Computed values

Calculations on Sr₂Pb [P6₃/mmc] with DFT (r2SCAN) yield a B_0 of 27 GPa. Calculations on NaBi3S5 [C2/m] with r2SCAN+rVV10 yield a B_0 of 39 GPa. Calculations on sulvanite-type copper tantalum selenide with r2SCAN+rVV10 yield a B_0 of 41 GPa. With DFT (r2SCAN), we obtain for Mo₄Al₃Ge₅ [P1] a B_0 of 176 GPa.